DFT results

When ScMn4Al8 in I4/mmm (double counting: fixed, kelvin: 600) is calculated with PBEsol+DMFT at 600 K with a fixed double counting, paramagnetic, the band gap of the paramagnetic state from DMFT is 0.0 eV, the DMFT mass enhancement 1/Z is 2.7, the DMFT electronic specific heat coefficient per formula unit is 58.7 mJ/(mol K²), the largest long-time local moment (z component, paramagnetic DMFT) is 1.5 μB and the largest unscreened (instantaneous) local moment along one axis within DMFT is 2.42 μB.